aqueous Si-O scission with H2O2 as the etching species (no O-O cleavage, Si(OH)3-OSi(OH)3 cluster for SiO2), 3 further explicit waters, etchant at 1 mol/L, associative path by PBE0-D3(BJ)/SMD//B3LYP-D4 (remark: this method missed its lab check) => Gibbs energy barrier at 25 °C (largest rise from the reactants or any minimum reached first) 76.8 kJ/mol, log10 of the Eyring rate per bond in s⁻¹ (25 °C, 1 mol/L of etchant) -0.7
aqueous cleavage of the Si-N bond of Si(NH2)2(OH)-NHSiH3 (a cluster model of silicon nitride) by NH2OH (by its O), 3 further explicit waters, etchant at 1 mol/L, associative path by r²SCAN-D4/SMD//B3LYP-D4 (remark: this method missed its lab check; probably overstates the barrier, as another protonated group would leave first; ωB97M-V's Si-N barriers are far below those from measured etch rates) => Gibbs energy barrier at 25 °C (largest rise from the reactants or any minimum reached first) 51.7 kJ/mol, log10 of the Eyring rate per bond in s⁻¹ (25 °C, 1 mol/L of etchant) 3.7
aqueous-phase scission of the Si-C linkage by F⁻ in the Si(CH3)2(OH)-CH3 cluster representing a low-κ organosilicate dielectric, 3 further explicit waters, etchant at 1 mol/L, direct path with no adduct by LC-ωPBE-D3(BJ)/SMD//B3LYP-D4 (remark: this method missed its lab check) => Gibbs energy barrier at 25 °C (largest rise from the reactants or any minimum reached first) 186.8 kJ/mol, log10 of the Eyring rate per bond in s⁻¹ (25 °C, 1 mol/L of etchant) -19.9
Si–Si scission by 2 HF(aq) in SiH(SiH3)2-SiH3 (Si cluster model), 3 further explicit waters, etchant at 1 mol/L, its parts already together, associative path by ωB97M-V/SMD//B3LYP-D4 (remark: this method missed its lab check) => Gibbs energy barrier at 25 °C (largest rise from the reactants or any minimum reached first) 133.0 kJ/mol, log10 of the Eyring rate per bond in s⁻¹ (25 °C, 1 mol/L of preassociated etchant) -10.5
Si–O bond breaking mediated by two HF in the SiO2 model compound SiF3-OSiH3 in water, 3 further explicit waters, etchant at 1 mol/L, its parts already together, an alternative to the lowest path found, associative path by r²SCAN-D4/SMD//B3LYP-D4 (remark: this method missed its lab check) => Gibbs energy barrier at 25 °C (largest rise from the reactants or any minimum reached first) 27.4 kJ/mol
aqueous cleavage of the Sn-O bond of Sn(OH)3-OZn(OH)(H2O)2 (a cluster model of an oxide of In, Ga, Zn or Sn, such as IGZO or ITO) by water, 3 further explicit waters, in pure water, hydrolysis by LC-ωPBE-D3(BJ)/SMD//B3LYP-D4 (remark: this method missed its lab check; the metal has fewer neighbors than in many solids, so may react far more easily than its film; the metal may hold too few waters; ωB97M-V's barriers on metals are below measured ones; forms with a further bridge, which can be much lower, were left out) => Gibbs energy barrier at 25 °C (largest rise from the reactants or any minimum reached first) 47.7 kJ/mol, log10 of the Eyring rate per bond in s⁻¹ (25 °C, in pure water) 4.4
the aqueous cleavage of the Ge-H bond of GeF3-H by HF, 3 further explicit waters, etchant at 1 mol/L, an alternative to the lowest path found, associative path by LC-ωPBE-D3(BJ)/SMD//B3LYP-D4 (remark: this method missed its lab check; rough, as a constrained structure stands in for a saddle; ωB97M-V's barriers for Ge and SiGe are far above those from measured etch rates) => Gibbs energy barrier at 25 °C (largest rise from the reactants or any minimum reached first) 93.4 kJ/mol
reaction of HF with Al(OH)2(H2O)–SbH2 (model compound for AlSb) that cleaves the Al–Sb linkage in aqueous solution, 3 further explicit waters, etchant at 1 mol/L, a path on which the metal first binds the new group by r²SCAN-D4/SMD//B3LYP-D4 (remark: this method missed its lab check; the metal has fewer neighbors than in many solids, so may react far more easily than its film; the metal may hold too few waters; ωB97M-V's barriers on metals are below measured ones) => Gibbs energy barrier at 25 °C (largest rise from the reactants or any minimum reached first) 38.1 kJ/mol, log10 of the Eyring rate per bond in s⁻¹ (25 °C, 1 mol/L of etchant) 6.1
the aqueous cleavage of the Si-C bond of SiF3-CH3 (a cluster model of a low-k organosilicate) by water, 2 further explicit waters, in pure water, associative path by PBE0-D3(BJ)/SMD//B3LYP-D4 (remark: this method missed its lab check) => Gibbs energy barrier at 25 °C (largest rise from the reactants or any minimum reached first) 150.0 kJ/mol, log10 of the Eyring rate per bond in s⁻¹ (25 °C, in pure water) -13.5
aqueous cleavage of the Ti-N bond of Ti(NH2)3-NHTi(NH2)3 (a cluster model of a nitrogen-rich nitride of Ti) by HF with H3O⁺, 3 further explicit waters, etchant at 1 mol/L, its parts already together, a path on which the metal first binds the new group by ωB97M-V/SMD//B3LYP-D4 (remark: this method missed its lab check; the vibrations don't confirm a saddle; a lower path may exist; the metal has fewer neighbors than in many solids, so may react far more easily than its film; the metal may hold too few waters; ωB97M-V's barriers on metals are below measured ones; forms with a further bridge, which can be much lower, were left out) => Gibbs energy barrier at 25 °C (largest rise from the reactants or any minimum reached first) 124.9 kJ/mol, log10 of the Eyring rate per bond in s⁻¹ (25 °C, 1 mol/L of preassociated etchant) -9.1
reaction of H3PO4 with Si(OH)2F–OSiH3 (model compound for SiO2) that cleaves the Si–O linkage in aqueous solution, 3 further explicit waters, etchant at 1 mol/L, an alternative to the lowest path found, associative path by LC-ωPBE-D3(BJ)/SMD//B3LYP-D4 (remark: this method missed its lab check) => Gibbs energy barrier at 25 °C (largest rise from the reactants or any minimum reached first) 69.7 kJ/mol
Si(OH)3-SiH3 + H2O (aqueous Si–Si cleavage assisted by H2NCH2CH2NH2, Si cluster model), 3 further explicit waters, etchant at 1 mol/L, associative path by ωB97M-V/C-PCM//B3LYP-D4 (remark: this method missed its lab check) => Gibbs energy barrier at 25 °C (largest rise from the reactants or any minimum reached first) 44.6 kJ/mol, log10 of the Eyring rate per bond in s⁻¹ (25 °C, 1 mol/L of etchant) 5.0
the aqueous cleavage of the Sn-O bond of Sn(OH)3-OSn(OH)3 (a cluster model of SnO2) by F⁻, 6 further explicit waters, etchant at 1 mol/L, a path on which the metal first binds the new group by PBE0-D3(BJ)/SMD//B3LYP-D4 (remark: this method missed its lab check; rough, as its top isn't a saddle; a lower path may exist; the metal has fewer neighbors than in many solids, so may react far more easily than its film; the metal may hold too few waters; ωB97M-V's barriers on metals are below measured ones; forms with a further bridge, which can be much lower, were left out) => Gibbs energy barrier at 25 °C (largest rise from the reactants or any minimum reached first) 68.7 kJ/mol, log10 of the Eyring rate per bond in s⁻¹ (25 °C, 1 mol/L of etchant) 0.8
neutral aqueous hydrolysis of Hf(OH)3–OHf(OH)3 (a cluster mimicking HfO2) at the Hf–O bond, 3 further explicit waters, in pure water, hydrolysis by ωB97M-V/C-PCM//B3LYP-D4 (remark: this method missed its lab check; the metal has fewer neighbors than in many solids, so may react far more easily than its film; the metal may hold too few waters; ωB97M-V's barriers on metals are below measured ones; forms with a further bridge, which can be much lower, were left out) => Gibbs energy barrier at 25 °C (largest rise from the reactants or any minimum reached first) 67.3 kJ/mol, log10 of the Eyring rate per bond in s⁻¹ (25 °C, in pure water) 1.0
aqueous cleavage of the Ge-Si bond of GeH-Si at a corner of a ten-atom cage cut from silicon and capped with H, as on a (111) face, with Si elsewhere (a cluster model of SiGe) by water, 3 further explicit waters, in pure water, direct path with no adduct by LC-ωPBE-D3(BJ)/SMD//B3LYP-D4 (remark: this method missed its lab check; ωB97M-V's barriers for Ge and SiGe are far above those from measured etch rates) => Gibbs energy barrier at 25 °C (largest rise from the reactants or any minimum reached first) 212.9 kJ/mol, log10 of the Eyring rate per bond in s⁻¹ (25 °C, in pure water) -24.5
the aqueous cleavage of the Si-Si bond of Si(SiH3)2(OH)-SiH3 (a cluster model of silicon) by F⁻, 3 further explicit waters, etchant at 1 mol/L, associative path by r²SCAN-D4/SMD//B3LYP-D4 (remark: this method missed its lab check) => Gibbs energy barrier at 25 °C (largest rise from the reactants or any minimum reached first) 71.6 kJ/mol, log10 of the Eyring rate per bond in s⁻¹ (25 °C, 1 mol/L of etchant) 0.3
cleavage of the Si–Si bond in the Si cluster model SiF3-Si(SiH3)3 by aqueous OH⁻, 3 further explicit waters, etchant at 1 mol/L, associative path by ωB97M-V/C-PCM//B3LYP-D4 (remark: this method missed its lab check) => Gibbs energy barrier at 25 °C (largest rise from the reactants or any minimum reached first) 45.5 kJ/mol, log10 of the Eyring rate per bond in s⁻¹ (25 °C, 1 mol/L of etchant) 4.8
the aqueous cleavage of the Sn-O bond of Sn(OH)3-OIn(OH)2(H2O) (a cluster model of an oxide of In, Ga, Zn or Sn, such as IGZO or ITO) by OH⁻, 3 further explicit waters, etchant at 1 mol/L, hydrolysis by PBE0-D3(BJ)/SMD//B3LYP-D4 (remark: this method missed its lab check; the metal has fewer neighbors than in many solids, so may react far more easily than its film; the metal may hold too few waters; ωB97M-V's barriers on metals are below measured ones; forms with a further bridge, which can be much lower, were left out) => Gibbs energy barrier at 25 °C (largest rise from the reactants or any minimum reached first) 38.1 kJ/mol, log10 of the Eyring rate per bond in s⁻¹ (25 °C, 1 mol/L of etchant) 6.1
oxidative attack of H2O2 on the Si–Ge bond of the SiHF2–GeH3 cluster model of SiGe in water, 3 further explicit waters, etchant at 1 mol/L, multistep oxidation by r²SCAN-D4/SMD//B3LYP-D4 (remark: this method missed its lab check; ωB97M-V's barriers for Ge and SiGe are far above those from measured etch rates) => Gibbs energy barrier at 25 °C (largest rise from the reactants or any minimum reached first) 24.9 kJ/mol, log10 of the Eyring rate per bond in s⁻¹ (25 °C, 1 mol/L of etchant) 8.4
the aqueous cleavage of the Si-H bond of Si(OSiH3)(SiH3)2-H (a cluster model of silicon's native oxide) by OH⁻, 3 further explicit waters, etchant at 1 mol/L, associative path by PBE0-D3(BJ)/SMD//B3LYP-D4 (remark: this method missed its lab check; rough, as its top isn't a saddle) => Gibbs energy barrier at 25 °C (largest rise from the reactants or any minimum reached first) 36.9 kJ/mol, log10 of the Eyring rate per bond in s⁻¹ (25 °C, 1 mol/L of etchant) 6.3
aqueous Si(OSiH3)2F-OSiH3 + H2F3⁻ reaction (Si–O cleavage, SiO2 cluster model), 3 further explicit waters, etchant at 1 mol/L, associative path by r²SCAN-D4/SMD//B3LYP-D4 (remark: this method missed its lab check) => Gibbs energy barrier at 25 °C (largest rise from the reactants or any minimum reached first) 44.8 kJ/mol, log10 of the Eyring rate per bond in s⁻¹ (25 °C, 1 mol/L of etchant) 4.9
HF2⁻-induced Si–C bond scission in Si(OSiH3)(OH)2–CH3 (low-k OSG cluster model) in aqueous solution, 3 further explicit waters, etchant at 1 mol/L, an alternative to the lowest path found, associative path by PBE0-D3(BJ)/SMD//B3LYP-D4 (remark: this method missed its lab check) => Gibbs energy barrier at 25 °C (largest rise from the reactants or any minimum reached first) 164.7 kJ/mol
aqueous Si(GeH3)F2-GeH3 + F⁻ reaction (Si–Ge cleavage, SiGe cluster model), 3 further explicit waters, etchant at 1 mol/L, an alternative to the lowest path found, associative path by ωB97M-V/C-PCM//B3LYP-D4 (remark: this method missed its lab check; rough, as a constrained structure stands in for a saddle; ωB97M-V's barriers for Ge and SiGe are far above those from measured etch rates) => Gibbs energy barrier at 25 °C (largest rise from the reactants or any minimum reached first) 42.0 kJ/mol
silicon–carbon bond scission by the HF2⁻ ion in water for SiC or SiCO modeled as the cluster Si(OH)F2-CH2SiH3, 3 further explicit waters, etchant at 1 mol/L, associative path by LC-ωPBE-D3(BJ)/SMD//B3LYP-D4 (remark: this method missed its lab check; B3LYP-D4 and ωB97M-V disagree, so the saddle may be misplaced) => Gibbs energy barrier at 25 °C (largest rise from the reactants or any minimum reached first) 117.9 kJ/mol, log10 of the Eyring rate per bond in s⁻¹ (25 °C, 1 mol/L of etchant) -7.9